DFT results

Zn_In near the a-HfO₂/a-In₂O₃ interface, 3.1 angstroms inside the In₂O₃ (amorphous) from interface 1 by r²SCAN (remark: one site in one model; shallow levels aren't counted; includes a wider rearrangement of the stack) -> stable charge state at the a-In₂O₃ VBM 2 e, stable charge q with the Fermi energy at the amorphous In₂O₃ conduction-band edge -1 e